| Formula | Case | Method | Remark | E(+2/0) − E_v, 1L-WSe2 [eV] | E_CBM(monolayer WSe2) − ε(+2/0) [eV] | E(+2/0) − E_V, with E_V of amorphous HfO2 [eV] | Trap depth below the conduction band of amorphous HfO2, +2/0 transition [eV] |
|---|---|---|---|---|---|---|---|
| an O vacancy near the interface of amorphous HfO2 on monolayer WSe2 | 5.2 Å into the amorphous HfO2 from interface 1, at a site bonded to 4 Hf | HSE06+D3(BJ) | one site in one model; a nearby site is lower; a lower state of another sort isn't counted; a lower structure may be missing; this method missed its lab check | 1.24 | 0.50 | 3.59 | 1.97 |